bare a-HfO2, reaction Hf(acac)3* + Hacac(g) → Hf(acac)4* + H* (on O) at a top Hf atom (originally bonded to 5 O), surface unit cell of 1.19 nm² / rev-vdW-DF2//r2SCAN+rVV10 (remark: not checked against measurements; a state may be metastable; crowded by its periodic images; one patch of a glass that a learned potential made) / reaction energy of the ligand's uptake: -0.60 eV
F-terminated m-ZrO2(-111) (18.0 F nm⁻²), reaction Zr(hfac)3* + F* + Hhfac(g) → Zr(hfac)4* + HF(g) at a top Zr atom (originally bonded to already come out onto the surface, 6.4 Å from its site, and has 6 F), reconstructed surface, 1.33 nm² cell / r2SCAN+rVV10 (remark: not checked against measurements; crowded by its periodic images; the surface has many rebuilt forms, and lower ones may exist; the surface is metastable, as it has a lower form) / reaction energy of the ligand's uptake: 0.65 eV